Simulation summary

Within CHGNet 0.3.0 (machine-learned potential), CoVO$_{4}$ (space group Cmmm, No. 65) (+0.5% biaxial strain in the (010) plane) is found to have an energy relative to the unstrained cell of 0.382 meV/atom and a mean in-plane stress, positive in tension of 1.248 GPa. SnSi3O8 (space group Cmmm) (-2.4% uniaxial strain along [001]) was studied in PET-OMat-S (machine-learned potential), where its energy relative to the unstrained cell equals 8.098 meV/atom and its uniaxial stress, positive in tension equals -12.07 GPa.